Simulation summary

[r²SCAN+rVV10] Ga2SiS [I-42d]: elongation of the equilibrium morphology = 1.13, flatness of the equilibrium crystal habit = 1, fractional area of the dominant set of symmetry-equivalent faces on the Wulff polyhedron = 35 %, average surface energy γ_avg of the Wulff particle = 0.95 J/m2, formation energy ΔEf for a 5 nm crystallite = -0.175 eV atom⁻¹, sphericity of the Wulff shape = 0.965
[r²SCAN] Ta3TiB4 [Pmm2, No. 25]: elongation of the equilibrium morphology = 1.07, flatness of the equilibrium crystal habit = 1.04, fractional area of the dominant set of symmetry-equivalent faces on the Wulff polyhedron = 37 %, average surface energy γ_avg of the Wulff particle = 3.505 J/m2, formation energy ΔEf for a 5 nm crystallite = -0.602 eV atom⁻¹, sphericity of the Wulff shape = 0.95
[r²SCAN] RuInO4 [P2_1/c, No. 14]: elongation of the equilibrium morphology = 1.35, flatness of the equilibrium crystal habit = 1.05, average surface energy γ_avg of the Wulff particle = 1.15 J/m2, formation energy ΔEf for a 5 nm crystallite = -1.253 eV atom⁻¹
[r²SCAN+rVV10] Bi2Pb3Te2Se4 [R-3m, No. 166]: elongation of the equilibrium morphology = 1, flatness of the equilibrium crystal habit = 2.83, fractional area of the dominant set of symmetry-equivalent faces on the Wulff polyhedron = 53 %, average surface energy γ_avg of the Wulff particle = 0.27 J/m2, formation energy ΔEf for a 5 nm crystallite = -0.438 eV atom⁻¹, sphericity of the Wulff shape = 0.74
[r²SCAN] calcium scandate [Pnma, No. 62]: elongation of the equilibrium morphology = 1.06, flatness of the equilibrium crystal habit = 1.09, fractional area of the dominant set of symmetry-equivalent faces on the Wulff polyhedron = 35 %, average surface energy γ_avg of the Wulff particle = 1.39 J/m2, formation energy ΔEf for a 5 nm crystallite = -3.561 eV atom⁻¹, sphericity of the Wulff shape = 0.931
[r²SCAN] Ir2Sr [Fd-3m, No. 227]: elongation of the equilibrium morphology = 1, flatness of the equilibrium crystal habit = 1, fractional area of the dominant set of symmetry-equivalent faces on the Wulff polyhedron = 45 %, average surface energy γ_avg of the Wulff particle = 1.357 J/m2, formation energy ΔEf for a 5 nm crystallite = -0.126 eV atom⁻¹, sphericity of the Wulff shape = 0.96
[r²SCAN+rVV10] Nb5Te [Cmmm]: elongation of the equilibrium morphology = 1.01, flatness of the equilibrium crystal habit = 1.06, fractional area of the dominant set of symmetry-equivalent faces on the Wulff polyhedron = 24 %, average surface energy γ_avg of the Wulff particle = 1.95 J/m2, formation energy ΔEf for a 5 nm crystallite = 0.166 eV atom⁻¹, sphericity of the Wulff shape = 0.95
[r²SCAN] BeFe2Ti3 [P4/mmm, No. 123]: elongation of the equilibrium morphology = 1, flatness of the equilibrium crystal habit = 1.036, average surface energy γ_avg of the Wulff particle = 2.79 J/m2, formation energy ΔEf for a 5 nm crystallite = 0.066 eV atom⁻¹, sphericity of the Wulff shape = 0.96
[r²SCAN+rVV10] CdCu2GeTe4 [I-42m, No. 121]: elongation of the equilibrium morphology = 1, flatness of the equilibrium crystal habit = 1.14, average surface energy γ_avg of the Wulff particle = 0.511 J/m2, formation energy ΔEf for a 5 nm crystallite = -0.086 eV atom⁻¹, sphericity of the Wulff shape = 0.95
[r²SCAN] Sc2YSi4 [Immm, No. 71]: elongation of the equilibrium morphology = 1.01, flatness of the equilibrium crystal habit = 1.13, average surface energy γ_avg of the Wulff particle = 1.16 J/m2, formation energy ΔEf for a 5 nm crystallite = -0.599 eV atom⁻¹, sphericity of the Wulff shape = 0.93
[r²SCAN] GaNiSc [C2/m, No. 12]: elongation of the equilibrium morphology = 1.07, flatness of the equilibrium crystal habit = 1.201, fractional area of the dominant set of symmetry-equivalent faces on the Wulff polyhedron = 26 %, average surface energy γ_avg of the Wulff particle = 1.47 J/m2, formation energy ΔEf for a 5 nm crystallite = -0.439 eV atom⁻¹, sphericity of the Wulff shape = 0.93
[r²SCAN+rVV10] Bi7Pd2Ba3 [Cmmm, No. 65]: elongation of the equilibrium morphology = 1.11, flatness of the equilibrium crystal habit = 1.05, fractional area of the dominant set of symmetry-equivalent faces on the Wulff polyhedron = 38 %, average surface energy γ_avg of the Wulff particle = 0.562 J/m2, formation energy ΔEf for a 5 nm crystallite = -0.533 eV atom⁻¹, sphericity of the Wulff shape = 0.95
[r²SCAN] Hf3GeN2 [P6_3/mmc, No. 194]: elongation of the equilibrium morphology = 1.31, flatness of the equilibrium crystal habit = 1, fractional area of the dominant set of symmetry-equivalent faces on the Wulff polyhedron = 64 %, average surface energy γ_avg of the Wulff particle = 1.78 J/m2, formation energy ΔEf for a 5 nm crystallite = -1.214 eV atom⁻¹, sphericity of the Wulff shape = 0.93
[r²SCAN] Y2Fe2Co15 [R-3m]: elongation of the equilibrium morphology = 1.03, flatness of the equilibrium crystal habit = 1, fractional area of the dominant set of symmetry-equivalent faces on the Wulff polyhedron = 28 %, average surface energy γ_avg of the Wulff particle = 2.16 J/m2, formation energy ΔEf for a 5 nm crystallite = 0.120 eV atom⁻¹, sphericity of the Wulff shape = 0.97
[r²SCAN] Pd7Fe [I4/mmm, No. 139]: elongation of the equilibrium morphology = 1, flatness of the equilibrium crystal habit = 1.03, average surface energy γ_avg of the Wulff particle = 1.674 J/m2, formation energy ΔEf for a 5 nm crystallite = 0.088 eV atom⁻¹, sphericity of the Wulff shape = 0.94
[r²SCAN] Fe3GaGe2 [P6/mmm]: elongation of the equilibrium morphology = 1.03, flatness of the equilibrium crystal habit = 1, fractional area of the dominant set of symmetry-equivalent faces on the Wulff polyhedron = 37 %, average surface energy γ_avg of the Wulff particle = 1.602 J/m2, formation energy ΔEf for a 5 nm crystallite = 0.099 eV atom⁻¹, sphericity of the Wulff shape = 0.96